Formula & Symmetry & Method & Result \\
\hline
Mg5Te4S & I-4m2 & G0W0 with spin-orbit coupling & calculated bandgap 3.68 eV \\
Ba4Pt & R-3m & r²SCAN+rVV10 & net spin moment 0.01 μB/atom \\